First-principles data

the reactant complex of the gas-phase ligand exchange Rh(acac)3 + BH3 → RhH(acac)2 + BH2OC(CH3)(CHC(CH3)(O)) (singlet; acac: acetylacetonate) was studied in ωB97X-D3(BJ), where its B-O distance (bond that the reaction forms) equals 1.65 Å and its B-O Mayer bond order (bond that the reaction forms) equals 0.47. Within r²SCAN, fluorine incorporated in place of oxygen in an amorphous oxide of In, Ga and Zn in the atomic ratio 1:3:6 (mean over sites) (remark: a learned potential made the glass; not checked against measurements; some of its traps are shallow in r2SCAN, and may ionise in a larger cell) is found to have a transition level below conduction band (+1/-1) of -0.70 eV. Ta on Si's site in zinc-blende SiGe (space group F-43m) (an ordered alloy, in its lowest form at each charge) was studied in HSE06 (remark: not checked against measurements), where its relaxation volume (charge -1, Fermi level at the valence band top) equals 11.4 Å³, its relaxation volume (charge -1, Fermi level at the conduction band bottom) equals 14.2 Å³, its slope of the formation energy with tensile biaxial strain in the (001) plane (charge -1, Fermi level at the valence band top) equals -78 meV/% and its slope of the formation energy with tensile strain under uniaxial stress along [110] (charge -1, Fermi level at the valence band top) equals -38 meV/%. the reaction SiH3OC(CF3)(CHC(CF3)(O))* → hfac* + SiH3* on Cu(111) (hfac: hexafluoroacetylacetonate) was studied in r²SCAN+rVV10//rev-vdW-DF2 (remark: not checked against measurements), where its reaction energy (each species adsorbed separately) equals 0.10 eV. the reaction cyclo[CCCHCHCH]* → CHCHCHCC* on Ni-terminated δ-Ni2Si(100) (axes b < a < c) was studied in r²SCAN+rVV10//rev-vdW-DF2 (remark: the same calculation in rev-vdW-DF2 missed its lab check), where its activation barrier from the adsorbed reactant equals 1.32 eV. Within r²SCAN ΔSCF on r²SCAN+rVV10 geometries, a Ru atom (in C8H10O2Ru; bonded to 6 C, and to 2 Ru of the surface) of the adsorbed product of the step Ru(dmbd)(CO)3 → Ru(dmbd)(CO)2* + CO* (dmbd = 2,3-dimethylbutadiene) on Ru(0001)-(2×2) with 0.25 ML of O in hcp sites (coverage 0.99 per nm²) (remark: not checked against measurements; the product may have lower forms; less sure for a transition metal in a compound) is found to have a core-level Ru 3d5/2 binding-energy shift (relative to Ru bonded to 7 C in gaseous Ru(dmbd)(CO)3, after adding the adsorbate-free surface's work function) of -2.11 eV, an initial-state part of the Ru 3d5/2 shift (relative to Ru bonded to 7 C in gaseous Ru(dmbd)(CO)3, after adding the adsorbate-free surface's work function) of 0.31 eV and a final-state (screening) part of the Ru 3d5/2 shift (relative to Ru bonded to 7 C in gaseous Ru(dmbd)(CO)3, after adding the adsorbate-free surface's work function) of -2.42 eV. gaseous AlCpCl2 (name: dichloro(cyclopentadienyl)aluminium) was studied in binary-encounter-Bethe (BEB) theory on Hartree-Fock orbitals with an ωB97M-V threshold (remark: not checked against measurements), where its peak total electron-impact ionization cross section equals 18.8 Å² and its electron energy at the peak of the ionization cross section equals 72 eV. Within harmonic transition-state theory on r²SCAN+rVV10//rev-vdW-DF2, the reaction Ni(tmeda)* → Ni(CH3N(CH3)CH2CHN(CH3)CH3)* + H* on Ni(111) (tmeda: tetramethylethylenediamine) (remark: the same calculation in rev-vdW-DF2 missed its lab check on barriers; the barrier may be too low, as DFT didn't follow the whole path) is found to have a log10 of the forward rate constant in s⁻¹ (200 °C) of -2.7, a log10 of the forward rate constant in s⁻¹ (300 °C) of 0.2, a log10 of the forward rate constant in s⁻¹ (400 °C) of 2.3 and a log10 of the backward rate constant in s⁻¹ (300 °C, per site at unit coverages) of 3.7. e + WFCl$_{3}$ → Cl + WFCl$_{2}$+ + 2e (dissociative ionization, gas phase) was studied in CCSD(T)//ωB97X-D3(BJ) (remark: not checked against measurements; a ground state's spin is unsure), where its thermochemical threshold energy at 0 K equals 12.02 eV. Within r²SCAN, amorphous In-Ga-Sn-Zn oxide (In:Ga:Sn:Zn = 2:1:1:2) (remark: a learned potential made the glass; not checked against measurements) is found to have a share of Zn atoms with coordination number 4 of 55 %, a share of Zn atoms with coordination number 5 of 41 % and a share of Zn atoms with coordination number 6 of 4 %. Within LAK on r²SCAN geometries, an O atom (bonded to 1 Ga and 3 Zn; 2.89 Å from the defect) at an O vacancy holding one H (charge -1; as H on metal; the missing O was bonded to 4 Zn; nearest metals Zn at 1.7 Å, Zn at 2.1 Å, Zn at 2.2 Å, Zn at 2.7 Å and Ga at 3.1 Å) in amorphous Ga-Zn oxide (Ga:Zn = 1:5) (remark: such values missed their lab check; a learned potential made the glass; it may ionize in a larger cell; metals trap two of the electrons, and in HSE06 such forms are almost never as stable as charge +1; the sign means little, as η is near 1) is found to have a quadrupole coupling C_Q of ¹⁷O of 2.38 MHz. TaCl$_{5}$/a-InGaZnO$_{4}$ with 6.9 surface OH groups per nm² (coverage 0.86 per nm², intact) was studied in r²SCAN+rVV10 (remark: not checked against measurements; one small patch, and a learned potential made the glass; the surface is metastable, as it has a lower form; at best metastable, as a reacted form is lower in r2SCAN+rVV10; a bond of the surface opens), where its adsorption energy (negative if bound) equals -2.84 eV. Interstitial Mo in ferroelectric LiTaO$_{3}$ (space group R3c) (with the pure elements as reservoirs) was studied in HSE06 (remark: a lower state may be missing; an unsure finite-size correction; the guest may have taken a host atom's site; a hybrid suits this metal reservoir poorly; not checked against measurements), where its formation energy with Fermi level at valence band top (charge +6) equals -16.95 eV. the gas-phase dissociation CH3CF=CH2 → CH3CFCH + H (parent molecule: 2-fluoropropene) was studied in B2GP-PLYP-D3(BJ)//ωB97X-D3(BJ) (remark: not checked against measurements), where its bond dissociation energy at 0 K equals 4.85 eV. a 5-atom Zn cluster on Si(111), with one H on each top Si atom (unreacted with the surface) was studied in rev-vdW-DF2 (remark: the same calculation in r2SCAN+rVV10 missed its lab check; the flat form isn't level), where its energy of the heaped or upright form less the flat-lying form equals -0.11 eV. Within PBEsol ΔSCF on r²SCAN+rVV10 geometries, a Hf atom (bonded to 4 Br, and to 2 O of the surface) of intact adsorbed HfBr4 on CH$_{3}$-functionalized a-SiO$_{2}$ with 4.1 Si-CH$_{3}$ sites per nm² (coverage 0.69 per nm²) (remark: not checked against measurements; one small patch, and a learned potential made the glass; less sure for a transition metal in a compound) is found to have a core-level Hf 4f7/2 binding-energy shift (relative to Hf bonded to 4 Br in gaseous HfBr4) of -1.88 eV. The etch reaction HfF4(s) + 4 HBr(g) → HfBr4(g) + 4 HF(g) of solid HfF$_{4}$ (space group C2/c) was studied in RPBE//r²SCAN+rVV10 (remark: only r2SCAN+rVV10 has a lab check's verdict), where its overall reaction energy per atom removed equals 1.42 eV. the gas-phase dissociative electron attachment e⁻ + SiMe2Ph → SiMe2⁻ + Ph was studied in B2GP-PLYP-D3(BJ)//ωB97X-D3(BJ) (remark: not checked against measurements), where its thermochemical threshold energy at 0 K equals 2.87 eV. Within PBEsol on HSE06 geometries, the P–vacancy complex (P$_{C}$–V$_{C}$) in 4H-SiC (space group P6$_{3}$mc) (4H polytype, charge +2, spin 1/2, on the quasi-cubic site of C and the quasi-cubic site of C, about C1 symmetry) is found to have a net spin on all the C atoms of 0.33 electrons, a net spin on all the P atoms of 0.01 electrons and a net spin on all the Si atoms of 0.66 electrons. Within r²SCAN ΔSCF on r²SCAN+rVV10 geometries, a C atom (in C2H6Ga; bonded to 3 H and Ga; one of 2 alike) of reacted GaMe3 (split into C2H6Ga (on Al) and CH3 (on Al)) on bare Al(111) (coverage 0.91 per nm²) (remark: not checked against measurements; other products may be lower) is found to have a core-level C 1s binding-energy shift (relative to C bonded to 3 H and Ga in gaseous GaMe3, after adding the adsorbate-free surface's work function) of -2.10 eV, an initial-state part of the C 1s shift (relative to C bonded to 3 H and Ga in gaseous GaMe3, after adding the adsorbate-free surface's work function) of 0.31 eV and a final-state (screening) part of the C 1s shift (relative to C bonded to 3 H and Ga in gaseous GaMe3, after adding the adsorbate-free surface's work function) of -2.41 eV. Mo adlayer on the Si-terminated Mo$_{3}$Si(110) surface (1.35 nm² cell) was studied in rev-vdW-DF2 (remark: at best metastable in rev-vdW-DF2), where its work function (18.5 per nm²) equals 4.38 eV and its mean Bader charge per adsorbate (18.5 per nm²) equals 0.05 e. Tetrakis(dimethylamido)hafnium adsorbed on a full inhibitor layer of ethanol (bound by EtOH + OH* → C2H5O* + H2O; 5.9 per nm²), less one molecule per cell, on a-HfO$_{2}$ with a surface OH coverage of 6.7 per nm² (1.19 nm² cell) was studied in r²SCAN+rVV10 (remark: one patch of a glass that a learned potential made), where its shortest distance from the molecule's H to an inhibitor's H equals 2.15 Å, its height of the precursor's Hf above the undisturbed layer's top heavy atom equals 0.6 Å and its net Bader charge of the adsorbed molecule equals 0.00 e. Within RPBE on r²SCAN geometries, substitutional Ru on the Nb site in amorphous NbN (mean over sites) (remark: not checked against measurements; a learned potential made the glass; sites were chosen for an easy hop of the host's atom) is found to have a binding energy to a neighbouring Nb vacancy (positive if they attract) of -0.07 eV. Within B3LYP-D4/C-PCM, the third transition state in the aqueous cleavage of the Si-Si bond of Si(OH)3-SiH3 (a cluster model of silicon) by NH3 (3 further explicit waters, etchant at 1 mol/L, associative path; at this point: H transfer) is found to have a Si-Si distance (bond to the leaving group) of 4.188 Å and a magnitude of the imaginary frequency of 927 cm-1. Within scalar-relativistic CCSD(T), an isolated pair of neutral Ne and Hf atoms (lowest electronic state found, spin-unrestricted) (remark: unlike r2SCAN's) is found to have a net number of unpaired spins (1 Å apart) of 2, a net number of unpaired spins (1.1 Å apart) of 2, a net number of unpaired spins (1.2 Å apart) of 2, a net number of unpaired spins (1.3 Å apart) of 2, a net number of unpaired spins (1.4 Å apart) of 2 and a net number of unpaired spins (1.5 Å apart) of 2. Within r²SCAN+rVV10, pseudomorphic W/V(100) (1 monolayer) (remark: the slab's magnetism may be an artefact) is found to have a work function of 4.38 eV, a shortest distance from the first layer to substrate V of 2.47 Å, a Bader charge per atom of the first layer of -0.58 e, a magnitude of the top layer's Hirshfeld spin moment per atom of 0.27 μB and a top layer's d-band centre relative to the Fermi level of 0.15 eV. ReBe2 (space group P63/mmc) was studied in RPBE (remark: not checked against measurements), where its squared Drude plasma energy (along a) equals 25.8 eV² and its squared Drude plasma energy (along c) equals 38.8 eV². Within transition-state theory on HSE06-D3(BJ)//r²SCAN+rVV10, tetraisopropoxohafnium adsorbed on amorphous WO3 with 4.1 OH per nm² (a model of tungsten's native oxide) (1.46 nm² cell, gas at 10 Pa) (remark: not checked against measurements; one patch of a glass that a learned potential made) is found to have a log10 of the equilibrium fractional coverage by the intact molecule, ignoring reactions (250 °C) of -1.6. Within ωB97X-D3(BJ), gaseous Te(SiH3)Cl (name: chloro(silyl)tellurium) is found to have a Te-Si distance of 2.471 Å, a Te-Cl distance of 2.337 Å and a Cl-Te-Si angle of 92 degrees. Within rev-vdW-DF2, the reaction SiCl3CH2CHCH2* → SiCl2CH2CHCH2* + Cl* on Si-terminated IrSi(011) (axes b < a < c) (remark: this method missed its lab check) is found to have an activation barrier from the adsorbed reactant of 0.81 eV and an energy of the transition state relative to the gas-phase reactant of -0.50 eV. an O vacancy–H complex near the amorphous Al$_{2}$O$_{3}$/bixbyite In$_{2}$O$_{3}$(001) interface (0.1 Å into the amorphous Al2O3 from interface 1) was studied in HISS (remark: one site in one model; a nearby site is lower; a lower state of another sort isn't counted; a lower structure may be missing; the passivant doesn't stay bonded at the defect; not checked against measurements), where its passivation reaction energy (negative if exothermic) exchanging atoms with H2 molecules (Fermi level at mid-gap of bixbyite In2O3) equals -1.95 eV. Within transition-state theory on r²SCAN+rVV10, bis(diethylamino)silane adsorbed on a full inhibitor layer of aniline (bound by aniline → C6H6N* + ½ H2; 2.0 per nm²) on bare W(110) surface (1.48 nm² cell) (remark: not checked against measurements; with estimated vibrations) is found to have a Arrhenius activation energy of molecular desorption (250 °C) of 2.24 eV, a log10 of the prefactor of molecular desorption in s⁻¹ (250 °C) of 20.5, a log10 of the rate constant of molecular desorption in s⁻¹ (150 °C) of -6.2, a log10 of the rate constant of molecular desorption in s⁻¹ (250 °C) of -1.1 and a log10 of the rate constant of molecular desorption in s⁻¹ (350 °C) of 2.3.